According to r²SCAN, Ca6In5Ga (space group Cmmm, #65) has an average Bader charge of Ca of 1.31 e, an average Bader charge of In of -1.29 e and an average Bader charge of Ga of -1.38 e.

At the r²SCAN+U level, MgCoP4O12 (space group C2/c, #15) shows a net magnetic moment μ of 0.00 μB/atom.